compound  symmetry  method  result
C21H17NO  P2_1, #4  r2SCAN+rVV10  quadrupole coupling size (N) 4.22 MHz; highest NQR line (N) 3.28 MHz
iron(III) fluoride (FeF3)  C2/m, #12  HSE06  calculated least direct gap 5.18 eV
PbGd2F8 (lead gadolinium fluoride)  C2/m, #12  r2SCAN  nearest neighbours (Gd–F) 2.28 Å; nearest neighbours (Pb–F) 2.57 Å
Rb2KAg3As2 (rubidium potassium silver arsenide)  R-3m, #166  r2SCAN+rVV10  energy above hull 28 meV/atom; cohesive energy 2.67 eV/atom; density 4.94 g/cm³